DFT results

When IrCs4O4 in C2/m is calculated with hybrid DFT (HSE06), the total magnetic moment per atom is 0.33 μ_B/atom. When the (1 1 0) Al4Co5Fe surface in P4/mmm (6.0 Å thick layer) is calculated with DFT (r2SCAN), the total magnetic moment per atom is 0.77 μ_B/atom. We ran DFT (r2SCAN) on the (1 0 1) CoBaGe surface in P4/nmm (14.8 Å thick layer) (remark: doubtful: the cell isn't fully relaxed) and found that its total magnetic moment per atom is 0.23 μ_B/atom. We ran r2SCAN+rVV10 on the (001) surface of MnB in Cmcm (13.2 Å film) and found that its total magnetic moment per atom is 1.11 μ_B/atom. We ran DFT (r2SCAN) on the (1 1 0) Fe2MnGe surface in Fm-3m (6.0 Å thick layer) and found that its total magnetic moment per atom is 1.98 μ_B/atom. When the (1 1 0) CrTi2Zr2N5 surface in I4mm (8.7 Å thick layer) is calculated with DFT (r2SCAN) (remark: not the ground state), the total magnetic moment per atom is 0.28 μ_B/atom. We ran DFT-PBEsol on the (0 1 0) Ni3TlO6 surface in C2/m (12.7 Å thick layer) and found that its total magnetic moment per atom is 0.04 μ_B/atom. We ran DFT (r2SCAN) on Ga4NiMn7V4 in P-43m (remark: doubtful) and found that its total magnetic moment per atom is 0.88 μ_B/atom. When the (001) surface of Hf2CrN3 in I4/mmm (6.6 Å film) is calculated with HSEsol, the total magnetic moment per atom is 0.55 μ_B/atom. We ran HSEsol on a freestanding sheet of MnTe2 (manganese ditelluride) in P-3m1 (1-layer-thick film) and found that its total magnetic moment per atom is 1.03 μ_B/atom. We ran DFT (r2SCAN) on the (0 0 1) AuPd3Fe surface in C2/c (4.5 Å thick layer) and found that its total magnetic moment per atom is 0.86 μ_B/atom. When the (100) surface of TaFeSi in Pnma (9.2 Å film) is calculated with hybrid DFT (HSE06), the total magnetic moment per atom is 0.82 μ_B/atom. When the (110) surface of ScInMnSe3 in Cmcm (7.4 Å film) is calculated with HISS (remark: not the ground state), the total magnetic moment per atom is 0.83 μ_B/atom. We ran hybrid DFT (HSE06) on WMoTa4O12 in C2/m and found that its total magnetic moment per atom is 0.22 μ_B/atom. When the (11-20) surface of Co3CuAl2 in P3m1 (7.8 Å film) is calculated with DFT-PBEsol, the total magnetic moment per atom is 0.59 μ_B/atom. We ran r2SCAN+D3(BJ) on the (100) surface of H2V2O5 in C2/m (6.0 Å film) and found that its total magnetic moment per atom is 0.22 μ_B/atom. We ran DFT (LDA) on a freestanding sheet of tolbachite (copper(II) chloride) (1-layer-thick film) and found that its total magnetic moment per atom is 0.00 μ_B/atom. When a freestanding sheet of PbFeO3 in R-3 (1-layer-thick film) is calculated with r2SCAN+rVV10, the total magnetic moment per atom is 0.80 μ_B/atom. When CoCaSb2 in P4/nmm is calculated with vdW-DF, the total magnetic moment per atom is 0.15 μ_B/atom. We ran DFT (r2SCAN) on Pt5Fe4 in I4/mmm and found that its total magnetic moment per atom is 1.66 μ_B/atom. When Pd2Ni in P-1 is calculated with DFT-PBEsol, the total magnetic moment per atom is 0.48 μ_B/atom. When the (1 1 0) AlIrMnNb surface in F-43m (8.6 Å thick layer) is calculated with hybrid DFT (HSE06), the total magnetic moment per atom is 0.50 μ_B/atom. When the (11-20) NiCoFe2 surface in R3m (6.2 Å thick layer) is calculated with DFT (r2SCAN), the total magnetic moment per atom is 2.13 μ_B/atom. We ran DFT-PBEsol on NiCo2Fe3Ge3 in Amm2 and found that its total magnetic moment per atom is 0.90 μ_B/atom.